Q: What does one-shot HSE06 on r²SCAN+rVV10 orbitals and geometries give for free-standing SnO2 in the rutile structure (P42/mnm, (110) slab, thickness = 4 cation layers) (at +2% biaxial strain, bare) (remark: not checked against measurements; a one-shot gap may be too wide; the k-mesh can miss a band edge)?
A: The electron affinity (from the bulk band edge, mean of both faces) is 6.49 eV.

Task: estimate the RPBE on r²SCAN geometries result for gold in place of an tantalum atom in amorphous Ta50Si20N30 (mean over sites) (remark: not checked against measurements; a learned potential made the glass).
Answer: substitution energy (against bulk Au and bulk Ta) 1.91 eV

Task: estimate the HSE06 result for hydrogen interstitial defect in a-Ga-Zn-O, Ga/Zn = 1/5 (remark: a learned potential made the glass; not checked against measurements; the RPA puts such levels lower in energy).
Answer: standard deviation over samples of the transition level (+1/-1, between each charge's most stable site, counting only the hydride at -1) 0.16 eV

Q: What does ωB97M-V/C-PCM//B3LYP-D4 give for the aqueous cleavage of the Ge-O bond of GeCl3-OGeH3 (a cluster model of GeO2) by HF (3 further explicit waters, etchant at 1 mol/L, associative path) (remark: this method missed its lab check)?
A: The Gibbs energy of the product complex relative to the separated reactants (25 °C) is 21.0 kJ/mol.

Task: estimate the r²SCAN on HSE06 geometries result for interstitial Pt in α-quartz SiO2 in P3221 (charge -1, spin 1/2, about C1 symmetry, nucleus: O with 2 Si at 1.61 Å, 2.81 Å from the atom with the most spin) (remark: this charge is never the stable one).
Answer: quadrupole coupling eQVzz/h of ¹⁷O -5.57 MHz and net spin on the atom (in its Voronoi cell) 0.013 electrons

Task: estimate the scalar-relativistic r²SCAN result for an isolated neutral K–Ni atom pair (lowest electronic state found, positive if the Ni end is positive).
Answer: dipole moment (0.2 Å apart) 1.15 D, dipole moment (0.25 Å apart) -4.30 D, dipole moment (0.3 Å apart) -4.13 D, dipole moment (0.35 Å apart) -4.26 D, dipole moment (0.4 Å apart) -4.38 D and dipole moment (0.45 Å apart) -2.10 D

Task: estimate the PBEsol result for interstitial O at the asymmetric 40.5° grain boundary (5 -14 3)/(-5 -13 6) (Σ23) in bcc Mo (site ranked 27 of 86 from the most stable by a learned potential, 0.66 solute atoms per nm²) (remark: not checked against measurements).
Answer: segregation energy from its most stable site in bulk Mo (negative if bound) -1.96 eV

Q: What does HSE06+rVV10 on r²SCAN+rVV10 geometries give for one Ta atom on free-standing pristine monolayer 1H-WS2 (remark: the same calculation in r2SCAN+rVV10 missed its lab check)?
A: The energy relative to the free atom (at the transition state for passing through) is -0.60 eV.

Task: estimate the PBE0-D3(BJ)/SMD//B3LYP-D4 result for the aqueous reaction H2SO4 + Al(OH)2(OAl(OH)2(H2O))(H2O) → S(O)2(OH)(OAl(OH)2(H2O)) + Al(OH)3(H2O) (undissociated molecules at 1 mol/L in pure water, no explicit solvent) (remark: checked against only a few measurements).
Answer: Gibbs energy of reaction at 25 °C -14.7 kJ/mol

Task: estimate the HSE06 result for the C_N-V_N complex in wurtzite aluminum nitride in P63mc, hexagonal (charge +1, spin 1/2, about Cs symmetry, nucleus: Al with 3 N at 1.90 to 1.92 Å and 1 C at 1.99 Å, 5.98 Å from the atom with the most spin).
Answer: quadrupole coupling eQVzz/h of ²⁷Al 2.07 MHz, field-gradient asymmetry η 0.73, net spin on the atom (in its Voronoi cell) 0.019 electrons, net s spin on the atom (in its PAW sphere) 0.003 electrons, net p spin on the atom (in its PAW sphere) 0.008 electrons and net d spin on the atom (in its PAW sphere) 0.003 electrons

Task: estimate the transition-state theory on rev-vdW-DF2//r²SCAN+rVV10 result for the reaction O-H* + Ru(tmm)(CO)3 → O-Ru(CO)3(tmm·H)* (Ru(tmm)(CO)3 = tricarbonyl(trimethylenemethane)ruthenium) at a full inhibitor layer of (dimethylamino)trimethylsilane (bound by SiMe3(NMe2) + H* → SiC3H9* + C2H7N; 2.7 per nm²) on amorphous Al2O3 with 7.2 OH per nm² (1.11 nm² cell, gas at 10 Pa) (remark: not checked against measurements; one patch of a glass that a learned potential made; the product can fall back, so it assumes a further step that takes 1 s; the slab has a lower form; with estimated vibrations).
Answer: log10 of the net rate per site in s⁻¹, ignoring competing reactions (150 °C) -33.9, log10 of the net rate per site in s⁻¹, ignoring competing reactions (250 °C) -30.2 and log10 of the net rate per site in s⁻¹, ignoring competing reactions (350 °C) -27.6

Task: estimate the HSE06 result for interstitial oxygen in amorphous Ga2O3 (at a site where it rests at charge 0 as a peroxide ion, with O bonded to Ga at 1.88 Å, Ga at 2.15 Å, and O bonded to Ga at 1.98 Å, Ga at 2.08 Å, Fermi level at the conduction band minimum, against ½O2) (remark: a learned potential made the glass; not checked against measurements, and a related check on crystals missed; a single hole may be bound too weakly; one site in one model).
Answer: formation energy (charge -1) -0.46 eV

Q: What does r²SCAN give for an O atom (bonded to 1 In and 2 Ga; 3.76 Å from the defect) at an O vacancy holding one H (charge +1; as H on metal; the missing O was bonded to 1 In and 3 Ga; nearest metals Ga at 1.8 Å, In at 2.0 Å, Ga at 2.5 Å, Ga at 2.7 Å and Ga at 3.0 Å) in amorphous In-Ga mixed oxide with a molar In-to-Ga ratio of 1:1 (remark: not checked against measurements; a learned potential made the glass; without the cell's charged background, about 0.2 eV higher per unit of positive charge; with the core hole its sign may differ)?
A: The initial-state O 1s binding-energy shift (relative to its element's mean in the defect-free film) is -0.07 eV and the initial-state O 1s binding-energy shift (relative to the same atom without the defect) is 0.01 eV.

Q: What does r²SCAN+rVV10 give for Bi:Hf0.5Zr0.5O2 in the non-polar Pbcn phase, with Bi on 12.5% of cation sites and compensating V_O on 3.12% of O sites (stress-free, one quasi-random Hf14Zr14Bi4O62 cell)?
A: The effective coordination number of Bi is 5.2, the mean bond length of Bi is 2.271 Å, the effective coordination number of Hf is 5.7, the mean bond length of Hf is 2.079 Å, the effective coordination number of Zr is 5.6 and the mean bond length of Zr is 2.092 Å.

Task: estimate the r²SCAN+rVV10 result for the etch step (*Si)2(*SiH)Si(NH2) + HCl(g) → (*Si)2(*SiH)SiCl + NH3(g) (HCl replacing NH2) on Si(100)-(2×1), with one NH2 and one H on each dimer, and every NH2 on the same side of the row (1.18 nm² cell) (remark: the saddle covers only a later part of the step).
Answer: Si-Cl distance at the transition state (a bond that the reaction forms) 2.15 Å, N-H distance at the transition state (a bond that the reaction forms) 1.01 Å, Cl-H distance at the transition state (a bond that the reaction breaks) 2.80 Å and Si-N distance at the transition state (a bond that the reaction breaks) 2.59 Å

Task: estimate the LAK on r²SCAN geometries result for a Ga atom (bonded to 4 O at 1.79 to 1.89 Å) (the lower in coupling of 2 such) in amorphous Ga-Zn mixed oxide with a molar Ga-to-Zn ratio of 5:1 (defect-free, quenched sample 2) (remark: such values missed their lab check; a learned potential made the glass).
Answer: quadrupole coupling C_Q of ⁷¹Ga 10.9 MHz

Task: estimate the rev-vdW-DF2//r²SCAN+rVV10 result for the reaction SiMe2(nOct)(NMe2) → SiMe2(nOct)* + NMe2* (SiMe2(nOct)(NMe2) = (dimethylamino)dimethyl(octyl)silane) on Cu(111) (clean surface) (1.48 nm² cell) (remark: not checked against measurements).
Answer: reaction energy (from the separated reactants to the adsorbed products) -0.64 eV

Q: What does HSE06-D3(BJ)//r²SCAN+rVV10 give for the reaction Si2H6(g) → SiH3* + SiH3* (dissociative adsorption; SiH3 goes to the Si atom and SiH3 to the Sn atom) at the two atoms of one dimer (bare Si and bare Sn) on hydrogen-passivated (2×1) reconstruction of the silicon (001) surface, outside the reaction site (2.36 nm² cell) (remark: not checked against measurements; one fragment hasn't reached its own site; other bonds change too)?
A: The reaction energy (from the separated reactants to the product) is -0.78 eV.

Q: What does rev-vdW-DF2 give for cleavage of nitrogen from surface-bound HCN, with CH and N both staying adsorbed, on Mo3Si(110) terminated by silicon (remark: not checked against measurements)?
A: The reaction energy (each species adsorbed separately) is 0.10 eV.

Q: What does rev-vdW-DF2 give for adsorbed N atoms on the Ru/Si-terminated RuSi(110) facet, CsCl prototype (0.97 nm² cell) (remark: not checked against measurements)?
A: The mean formation energy per adsorbate (1.0 per nm², against N2(g)) is -0.11 eV.

Q: What does r²SCAN-D4//ωB97X-D3(BJ) give for gaseous MoO2Cl(NEtMe) (name: chloro(ethylmethylamido)dioxomolybdenum) (remark: not checked against measurements; the ion is at best metastable)?
A: The adiabatic ionization energy is 8.72 eV.

Q: What does LDA give for o-ZrO2 (Pca2₁, polar) with 3.12% of O sites vacant and uncompensated ((111) film at -2% biaxial strain, Zr32O62 cell, single domain, axis 1 the long one and 3 along the polarization as counted from fluorite) (remark: not checked against measurements)?
A: The elastic constant C44 is 89 GPa, the elastic constant C55 is 105 GPa and the elastic constant C66 is 141 GPa.

Task: estimate the HSE06 ΔSCF on r²SCAN+rVV10 geometries result for a Si atom (bonded to 3 Cl, and to O of the surface) of intact adsorbed SiHCl3 on clean a-InGaZnO4 slab (coverage 0.86 per nm²) (remark: not checked against measurements; one small patch, and a learned potential made the glass; partly dissociated, with a bond stretched by over 18%; at best metastable, as a reacted form is lower).
Answer: core-level Si 2p3/2 binding-energy shift (relative to Si bonded to H and 3 Cl in gaseous SiHCl3) -0.20 eV

Task: estimate the r²SCAN-D4//ωB97X-D3(BJ) result for the gas-phase dissociative ionization e⁻ + SnF4(thf) → SnF3(thf) + F⁺ + 2 e⁻ (thf: tetrahydrofuran) (remark: not checked against measurements).
Answer: thermochemical threshold energy at 0 K 22.30 eV

Q: What does LDA give for 6.25 cat.% Al + 6.25 cat.% Ga co-doped tetragonal ZrO2 (P42/nmc) with compensating O vacancies on 3.12% of O sites (stress-free, one quasi-random Zr28Al2Ga2O62 cell) (remark: the same calculation in r2SCAN+rVV10 missed its lab check; the polar phase is strongly distorted; the tetragonal cell is distorted, and is tetragonal only on average)?
A: The energy relative to the polar Pca21 phase is -37.3 meV per formula unit.

Task: estimate the CCSD(T)//ωB97X-D3(BJ) result for dissociative electron attachment to gas-phase AgCl(PH3) yielding Cl⁻ and Ag(PH3) (remark: not checked against measurements).
Answer: thermochemical threshold energy at 0 K 0.79 eV

Task: estimate the PBE0-D3(BJ)//ωB97X-D3(BJ) result for the gas-phase dissociative ionization e⁻ + Hf(NH2)3(NMe2) → Hf(NH2)2(NMe2) + NH2⁺ + 2 e⁻ (remark: not checked against measurements).
Answer: thermochemical threshold energy at 0 K 15.50 eV

Q: What does one-shot HSE06 on r²SCAN+rVV10 orbitals and geometries give for a substrate-free HfO2 film with a thickness of 8 cation layers, cut parallel to the (101) plane of the polar Pca21 crystal (polar axis c, with 3 H2O taken up on each face per 36 Å² cell) (remark: the same calculation in r2SCAN+rVV10 missed its lab check; includes the effect of the field from its faces' net charge; it may have no barrier to the lower form; only metastable)?
A: The energy change from the bare film (per H2O taken up, negative if favorable) is -1.285 eV.

Task: estimate the r²SCAN+rVV10 result for one CO2 molecule in amorphous SiC:H with a hydrogen content of 42 at.% (simulation cell Si40C44H60) (at one cell's bottleneck, in a ring of 9 Si and 9 C atoms, centred 1.19 Å from the nearest atom of the undisturbed glass, closest contact C to H 1.90 Å, at the transition state) (remark: the glass is a bond-switching model; for the intact gas, which may also react with the glass).
Answer: Bader charge of the molecule -0.09 e, longest bond length in the molecule 1.172 Å, largest displacement of an atom of the glass 1.32 Å and strain energy of the glass 1.08 eV

Q: What does RPBE//rev-vdW-DF2 give for Rh(CO) on the (111) surface of rhodium (remark: the same calculation in rev-vdW-DF2 missed its lab check)?
A: The formation energy (against Rh(s), CH4(g), H2O(g) and H2(g)) is 2.25 eV.

Q: What does ωB97M(2)//PBE0-D3(BJ) give for the gas-phase reaction Ir(iPr-amd)3 → Ir(iPr-amd)2 + iPr-amd (iPr-amd: N,N'-diisopropylacetamidinato) (remark: not checked against measurements)?
A: The bond dissociation enthalpy at 298 K is 326.5 kJ/mol.

Task: estimate the PBEsol result for the Te_C defect in cubic diamond (carbon) (charge -1, 1 unpaired electron, Te relaxed off the site) (remark: from a small supercell, whose images affect the defect strongly).
Answer: on-site force constant of Te (softest direction) 34.3 eV/Å², on-site force constant of Te (intermediate direction) 43.4 eV/Å² and on-site force constant of Te (stiffest direction) 55.1 eV/Å²